According to r2SCAN, NiAgCu12Ge2 [Imm2] has a unit cell dimension a of 5.174 Å, a lattice constant b of 8.442 Å, a cell length c of 8.931 Å, a calculated density of 9.147 g/cc, an average nearest-neighbor distance of 2.525 Å and a minimum first-shell distance around Cu of 2.501 Å. At the PET-OMat-S (machine-learned potential) level, Ni3CoNb4Ge4 [I-42m] shows an E_form of -0.45 eV per atom. According to SevenNet-0 (machine-learned potential), Al5Cu4Mn [P4/mmm] has a volume per atom of 13.3 Å^3/atom. Experiment gives unstrained IrO2 (rutile, P42/mnm) a band gap of 0 eV (metallic, no gap). At the HSE06 level, IrO2 [P42/mnm] (+2.25% shear strain between [100] and [001]) shows a calculated band gap of 0.00 eV. According to HSE06, LaCo2Zn2 [I4/mmm] (remark: doubtful: a missing or small moment may come from starting with too little spin, or none) has a volume per atom of 16.8 Å^3/atom. At the HSE06 level, antiperovskite SnY3C shows an E_form of -0.80 eV per atom. At the r2SCAN+rVV10 level, WAsBi [I4/mmm] shows an E_form of 0.17 eV per atom. According to PBEsol, ZnBa3P2O [P4/mmm] has a CBM effective mass of 0.43 mₑ. According to PBEsol+D3(BJ), Zn2Cd2MgO5 [C2221] (remark: doubtful: it includes the strain energy of another functional's geometry) has a total energy with respect to the I-4m2-ordered phase of -3.342 meV atom⁻¹. According to r2SCAN, NaSrSbCl6 [P312] (on the lattice of NaCaSbCl6) has a bulk elastic modulus of 27 GPa. According to r2SCAN, Pd2Pt2Ba2Sb3 [I-4m2] has a calculated density of 8.951 g/cc, an average nearest-neighbor distance of 2.850 Å, a unit cell dimension a of 4.594 Å, a cell length c of 21.85 Å and a mean radius of the first coordination shell around the antimony site of 2.747 Å. At the PBEsol level, PtCo3Fe3Mn [P4mm] (remark: not the ground state) shows a calculated band gap of 0.00 eV. As measured, MnB (orthorhombic, Pnma) has a formation enthalpy of -75.3 kJ/mol (298.15 K). At the r2SCAN level, MnB (manganese monoboride) [I41/amd] shows an E_form of -0.47 eV per atom. At the LDA level, Co7Ta [Fm-3m] (remark: doubtful: it includes the strain energy of another functional's geometry) shows an E_form of -0.01 eV per atom. According to HSE06+D3, C8H9IN2O3 [P-1] (remark: doubtful) has a CBM effective mass of 3.42 mₑ. At the HSE12s level, HfFe6Ge4Si2 [P6/mmm] (remark: doubtful: this method may have relaxed the cell to another structure than the given one) shows a volume per atom of 14.8 Å^3/atom. According to PBEsol, MnCs3O4 [I-42m] (at the lattice parameters of Cs3ReO4) has a maximum local spin moment of 1.588 Bohr magnetons. According to PBEsol, ZnHg2Pb2Te5 [I-4m2] (at the lattice parameters of Cd2Hg2ZnTe5) has an average nearest-neighbor distance of 2.720 Å and an average Pb-site bond length (4 nearest neighbors) of 2.975 Å. At the PBEsol level, Mg2SnZn2Se5 [I4mm] shows a density of electronic states g(E) within roughly 0.2 eV on either side of the Fermi level of 0.168 states/eV per atom. At the vdW-DF2 level, Al4Nb2Lu [I4/mmm] ((001)-plane biaxial strain: +3%, cell clamped out of plane) shows a density of electronic states g(E) within roughly 0.2 eV on either side of the Fermi level of 0.544 states/eV per atom, an energy relative to the unstrained structure of 26.10 meV atom⁻¹ and an average in-plane stress (σxx + σyy)/2 (tensile > 0) of 6.811 GPa. At the mBJ level, Al3ScN4 [R3m] (under biaxial strain of -1.5% in the (11-20) plane) (remark: doubtful) shows a mh* (harmonic average over directions) of 1.152 mₑ. According to PET-OMAD-S+D3(BJ) (machine-learned potential), Sr6N2BiP [Fm-3m] has a bulk elastic modulus of 51 GPa. According to MS-B86bl, Al4Au3ZnMg2Sr2 [Cm] (at the lattice parameters of Sr2Mg2ZnAu3Ga4) (remark: doubtful) has a density of electronic states g(E) within roughly 0.4 eV on either side of the Fermi level of 0.352 states/eV per atom. At the PBEsol+DMFT level, tetragonal Nb4N3 (uniaxial [110] strain of +1.5%) shows a largest long-lived d-shell local moment in the paramagnetic state of 0.090 Bohr magnetons, a largest instantaneous d-electron local moment of 1.631 Bohr magnetons and a quasiparticle mass enhancement 1/Z of 1.103. At the PBEsol level, NpFe2Si2 [I4/mmm] shows a density of electronic states g(E) within roughly 0.2 eV on either side of the Fermi level of 2.162 states/eV per atom, a spin polarization around the Fermi energy of 71.17 % and a maximum local spin moment of 3.069 Bohr magnetons. According to HSE06, Mg4HgPbSe4Te2 [Cm] (-3% biaxial strain in the (010) plane) has a calculated band gap of 1.69 eV. In the lab, XeF4 (monoclinic, P21/c) at ambient pressure shows a density of 4.04 g/cm³ (X-ray diffraction). At the HSE06+D3 level, XeF4 (xenon tetrafluoride) [I4/m] (P = 4 GPa) shows a unit cell dimension a of 5.314 Å, a cell length c of 4.959 Å, a calculated density of 4.916 g/cc, an average nearest-neighbor distance of 1.945 Å, a minimum first-shell distance around F of 1.945 Å and a maximum first-shell F–neighbour separation r_max of 1.945 Å. According to SevenNet-l3i5 (machine-learned potential), MnW2Ti [P4/nmm] (under biaxial strain of +2.4% in the (001) plane) has a volume per atom of 15.1 Å^3/atom. At the TM level, ScBa2N4 [I4/mmm] shows a calculated band gap of 0.00 eV. According to PET-OMat-S (machine-learned potential), Pb2NaRbP2 [P3m1] has a softest optical mode frequency at q = 0 (negative if unstable) of 23.76 1/cm. At the PBEsol level, GeTi4C4Sn [I-4] shows a CBM effective mass of 1.27 mₑ. According to PBEsol, CdPb3SSe3 [Imm2] (uniaxial [100] strain of +2%) has a calculated band gap of 0.83 eV.